SrRhIrGe2 (F222) was studied in vdW-DF-C09, where its calculated band gap equals 0.00 eV.

monoclinic Fe2PtCo4Ni2 (C2/m, no. 12) was studied in BEEF-vdW, where its magnetic moment equals 1.51 μB/atom.

Within optB88-vdW, Sn substituting for Sc in SrSc2O4 (Fd-3m) (1 in 8) (remark: doubtful: it includes the strain energy of another functional's geometry) is found to have a substitution energy of 6.70 eV.

A neutral Pb-on-Se antisite defect (Pb_Se) (site 6 of 6) in trigonal MgPb3Sn2Se6 (P3m1, no. 156) (36-atom cell) was studied in DFT (LDA), where its net spin moment of the cell equals 0.001 μB and its largest spin moment on one atom equals 0.000 μB.

Within DFT-r2SCAN, orthorhombic Mg2Cd2SeTe3 (Amm2, no. 38) is found to have a hole mass (harmonic mean over directions) of 0.357 m_e, a shear modulus (Hill average) of 14.48 GPa, a Young's modulus (Hill average) of 38.89 GPa, an energy of mixing from Cd4SeTe3 and Mg4SeTe3 in the Amm2 structure of 2.250 meV/atom, a Poisson's ratio (Hill average) of 0.343 and a longitudinal speed of sound in a polycrystal of 3.598 km/s.

Within optPBE-vdW, a (010) film of SrTa2O6 (about 8 Å thick (on the ordered crystal's own axes), with V for the outermost Ta) is found to have an electron affinity of 4.17 eV.

BaTlSb (P63mc) was studied in DFT-PBEsol, where its lowest optical phonon at the zone centre (negative if imaginary) equals 41.27 cm⁻¹.

tetragonal Pt5Al (P4/mmm, no. 123) was studied in DFT (LDA), where its calculated band gap equals 0.00 eV.

An In substitutional on Sb (In_Sb) in anti-Th3P4-type Y4Sb3 (1 in 12) was studied in PET-OMAD-S (machine-learned potential), where its substitution energy equals 1.34 eV.

Within DFT-PBEsol, a neutral Mn-on-P antisite in MnMoP2 (P63/mmc) (32-atom cell) is found to have a density of states within about 0.4 eV of the Fermi level of 0.603 states/eV per atom, a spin polarisation near the Fermi level of 5.08 %, a net spin moment of the cell of 9.243 μB and a largest spin moment on one atom of 2.123 μB.

A Cd substitutional on In (Cd_In) (site 1 of 2) in tetragonal Mg12AuIn3 (P4/mmm, no. 123) (1 in 6) was studied in TM (remark: doubtful), where its density of states within about 0.4 eV of the Fermi level equals 0.432 states/eV per atom.

Cd6ZnSe3Te4 (Cm) was studied in DFT-PBEsol, where its shear modulus (Hill average) equals 15.75 GPa, its Young's modulus (Hill average) equals 42.47 GPa and its Poisson's ratio (Hill average) equals 0.348.

Within DFT-PBEsol, cubic BaSrNiMoO6 (F-43m, no. 216) (remark: doubtful) is found to have an electron effective mass of 0.58 m_e.

Within r²SCAN-L, Ti3Pt2Si3 (Cmcm) is found to have a density of states within about 0.4 eV of the Fermi level of 0.597 states/eV per atom.

the (111) L12 titanium trialuminide surface (Pm-3m, no. 221) (9.1 Å film) was studied in DFT-HSE06, where its density of states within about 0.2 eV of the Fermi level equals 0.254 states/eV per atom.

Within DFT-r2SCAN, a neutral vacant Na site (Va_Na) in rhombohedral NaBe4As3 (R-3m, no. 166) (32-atom cell, from the pure elements) is found to have a formation energy of 1.98 eV.

The neutral O self-interstitial (O_i) in monoclinic MgCdIn4O8 (C2/m, no. 12) (28-atom cell, from the pure elements) was studied in DFT-PBEsol, where its formation energy equals 1.40 eV.

A Mg substitutional on Zn (Mg_Zn) (site 3 of 3) in tetragonal Sc4AuZn3 (P4/mmm, no. 123) (1 in 12) was studied in DFT-PBEsol, where its density of states within about 0.4 eV of the Fermi level equals 0.818 states/eV per atom.

Within DFT-HSE06, In3Ga2P4Sb (R3m) is found to have a calculated band gap of 0.00 eV.

Within DFT-PBEsol, a (001)-cut slab of WCr (about 13 Å thick ({110} on the underlying cubic axes)) is found to have a density of states within about 0.2 eV of the Fermi level of 0.825 states/eV per atom.

Within DFT-PBEsol, the (10-10) trigonal Rh2Au3Zn4 surface (P-3m1, no. 164) (7.4 Å film) is found to have a surface energy of 1.63 J/m2.

A neutral Ru-on-Co antisite defect (Ru_Co) in tetragonal CrRu2Co (P4/mmm, no. 123) (32-atom cell, from the pure elements) was studied in DFT-PBEsol, where its formation energy equals 0.31 eV.

The (10-10) surface of Ti3W3Al2 (R32) (8.2 Å film) was studied in DFT-r2SCAN, where its work function equals 4.01 eV.

Si substituting for Ge (8-fold site) in Pd25Ge9 (P-3) (1 in 9) was studied in DFT-PBEsol, where its substitution energy equals -0.65 eV.